Simulation summary

formula & functional & remark & result \\
\hline
orthorhombic SrGd₂O₄(100)/orthorhombic MgTe₂O₅(010) & r2SCAN+rVV10 with HSE06 band edges & 4f levels left out & valence band discontinuity ΔE_v (positive if higher in SrGd₂O₄) -0.567 eV; conduction band discontinuity ΔE_c (positive if higher in SrGd₂O₄) 1.25 eV \\
P42/ncm AuI(001) on Pm-3m BaSnO3(110), fit 3 & r2SCAN+rVV10 with HSE06 band edges & - & valence band discontinuity ΔE_v (positive if higher in AuI) 2.31 eV; conduction band discontinuity ΔE_c (positive if higher in AuI) 1.83 eV \\
β-BaO₂H₂(001)/tetragonal CuGaSe₂(101) & r2SCAN+rVV10 with HSE06 band edges & - & valence band discontinuity ΔE_v (positive if higher in BaO₂H₂) -1.89 eV; conduction band discontinuity ΔE_c (positive if higher in BaO₂H₂) 3.22 eV \\
tetragonal LaCuOS(001)/orthorhombic Sb₂S₃(101), lattice match 2 & r2SCAN+rVV10 with HSE06 band edges & - & valence band discontinuity ΔE_v (positive if higher in LaCuOS) 1.21 eV; conduction band discontinuity ΔE_c (positive if higher in LaCuOS) 2.28 eV \\
cubic GaSb(110)/cubic Th₃P₄(110) & r2SCAN+rVV10 with HSE06 band edges & - & valence band discontinuity ΔE_v (positive if higher in GaSb) 0.728 eV; conduction band discontinuity ΔE_c (positive if higher in GaSb) 0.796 eV \\
hexagonal ZnO(112̄0)/tetragonal AlInP₂(112) [zincblende (110)] & r2SCAN+rVV10 with HSE06 band edges & - & valence band discontinuity ΔE_v (positive if higher in ZnO) -1.31 eV; conduction band discontinuity ΔE_c (positive if higher in ZnO) -0.971 eV \\
Pm-3m SrTiO3(100) on Fd-3m MgAl2O4(100), fit 2 & r2SCAN+rVV10 with HSE06 band edges & - & valence band discontinuity ΔE_v (positive if higher in SrTiO₃) 0.744 eV; conduction band discontinuity ΔE_c (positive if higher in SrTiO₃) -3.19 eV \\
cubic SiGe(110)/trigonal BaMg₂P₂(0001) & r2SCAN+rVV10 with HSE06 band edges & - & valence band discontinuity ΔE_v (positive if higher in SiGe) 1.22 eV; conduction band discontinuity ΔE_c (positive if higher in SiGe) 0.467 eV \\
cubic CaO(100)/cubic Si(100) & r2SCAN+rVV10 with HSE06 band edges & - & valence band discontinuity ΔE_v (positive if higher in CaO) -3.29 eV; conduction band discontinuity ΔE_c (positive if higher in CaO) 0.905 eV \\
cubic RbF(100)/rhombohedral BaTiO₃(112̄0) & r2SCAN+rVV10 with HSE06 band edges & - & valence band discontinuity ΔE_v (positive if higher in RbF) -2.16 eV; conduction band discontinuity ΔE_c (positive if higher in RbF) 1.92 eV \\
rhombohedral RbLaS₂(0001)/α-Li₂O(111) & r2SCAN+rVV10 with HSE06 band edges & - & valence band discontinuity ΔE_v (positive if higher in RbLaS₂) 2.00 eV; conduction band discontinuity ΔE_c (positive if higher in RbLaS₂) -1.24 eV \\
foordite SnNb₂O₆(001)/orthorhombic ScAlN₂(100) [wurtzite (11-20)] & r2SCAN+rVV10 with HSE06 band edges & - & valence band discontinuity ΔE_v (positive if higher in SnNb₂O₆) 0.845 eV; conduction band discontinuity ΔE_c (positive if higher in SnNb₂O₆) -0.884 eV \\
rhombohedral RbErS₂(0001)/cubic ZrO₂(111) & r2SCAN+rVV10 with HSE06 band edges & 4f levels left out & valence band discontinuity ΔE_v (positive if higher in RbErS₂) 4.38 eV; conduction band discontinuity ΔE_c (positive if higher in RbErS₂) 2.55 eV \\
rhombohedral CuAlO₂(011̄2)/TiO₂(100) [P4₂/mnm], lattice match 2 & r2SCAN+rVV10 with HSE06 band edges & - & valence band discontinuity ΔE_v (positive if higher in CuAlO₂) 2.01 eV; conduction band discontinuity ΔE_c (positive if higher in CuAlO₂) 2.13 eV \\
β-SiB₃(010)/tetragonal GeO₂(110) & r2SCAN+rVV10 with HSE06 band edges & - & valence band discontinuity ΔE_v (positive if higher in SiB₃) 1.59 eV; conduction band discontinuity ΔE_c (positive if higher in SiB₃) 0.0288 eV \\
Fm-3m Cs2PbCl6(100) on P-31m CaSb2O6(10-12) & r2SCAN+rVV10 with HSE06 band edges & - & valence band discontinuity ΔE_v (positive if higher in Cs₂PbCl₆) 0.780 eV; conduction band discontinuity ΔE_c (positive if higher in Cs₂PbCl₆) -1.60 eV \\